Computed values

Pt3Si in C2/m (-1% (100) biaxial strain) was studied in PET-OMat-S (machine-learned potential), where its volume equals 15.1 Å³/atom.